First-principles data

crystal; symmetry; theory; result
TlMoO2F3; No. 74; r2SCAN+rVV10; "electron mass (along a) 2.8 m_e; electron mass (along c) 3.0 m_e; electron mass (along b) 4.1 m_e"
C6H6N10O10; P21/c; r2SCAN+rVV10; electron mass (along b) 2.5 m_e